compound  space group  functional  remark  energy of mixing from ScAuAl and ScAgAl in the P-62c structure [meV/atom]
Sc2AgAuAl2  No. 143  r²SCAN+D3(BJ)-ATM  doubtful  1.557